LaGe2TaO8 in I-4, Sr substituting for La, 1 in 4 by r2SCAN (remark: doubtful: the moment doesn't fit the electron count, so bands are partly filled on this k-mesh) → net spin magnetic moment per cell 0.553 μB, largest on-site spin moment 0.028 μB
HMnNiO3 in Cmc21, Au substituting for Mn, 1 in 4 by r²SCAN-L → net spin magnetic moment per cell 4 μB, largest on-site spin moment 3.571 μB
beta-TeO3, tellurium-site titanium, 1 in 8 by PBEsol → net spin magnetic moment per cell 2 μB, largest on-site spin moment 0.178 μB
Mn3Cu4Ge2 in P-62m, no. 189, germanium-site arsenic, 1 in 6 by LDA (remark: doubtful) → net spin magnetic moment per cell 26.36 μB
NbSeI3 in C2/c, no. 15, selenium-site chlorine, 1 in 8 by rVV10 (remark: doubtful: it relaxed to a cell whose proportions differ from the given one's by over 8%) → net spin magnetic moment per cell 1 μB, largest on-site spin moment 0.284 μB
In2Ga4Te3S3, tellurium-site antimony (next to 1 Ga and 2 In) in a sheet, 16.7% Sb by TASK (remark: doubtful) → net spin magnetic moment per cell 0.333 μB, largest on-site spin moment 0.048 μB
RbK2P in Fm-3m, no. 225, phosphorus-site sulfur, 1 in 8 by HSE06 (remark: doubtful) → net spin magnetic moment per cell 1 μB
CaIn2TiO6 in R3, no. 146, neutral titanium-site vacancy, 40-atom cell by r2SCAN → net spin magnetic moment per cell 4 μB, largest on-site spin moment 0.596 μB
LiNbO2 in P63/mmc, Pd substituting for Nb, 1 in 8 by PBEsol (remark: doubtful) → net spin magnetic moment per cell 0.231 μB, largest on-site spin moment 0.027 μB
ordered MoS0.6Se1.4 in Cm, no. 8, neutral molybdenum-site vacancy (site 5 of 5), 45-atom cell by r²SCAN+D3(BJ) (remark: doubtful: the moment doesn't fit the electron count, so bands are partly filled on this k-mesh) → net spin magnetic moment per cell 1 μB, largest on-site spin moment 0.157 μB
Li2ZnGeSe4 in Pc, no. 7, selenium-site antimony (site 3 of 4), 1 in 16 by r2SCAN → net spin magnetic moment per cell 1 μB, largest on-site spin moment 0.337 μB
monazite LaPO4, neutral interstitial hydrogen atom, 24-atom cell by PBEsol → net spin magnetic moment per cell 1 μB, largest on-site spin moment 0.103 μB